Substitutional S on the F site in elpasolite YNaCs2F6 (Fm-3m) (16.7% S-doped) was studied in GGA-PBEsol, where its total spin moment per cell equals 1 Bohr magnetons and its maximum local spin moment equals 0.966 Bohr magnetons.
A (100) film of ZrO2 (about 9 Å thick, with Hf for the outermost Zr) was studied in GGA-PBE (remark: doubtful), where its mean nearest-neighbour distance equals 2.063 Å and its nearest-neighbour distance from a substitution site to the rest of the slab equals 2.028 Å.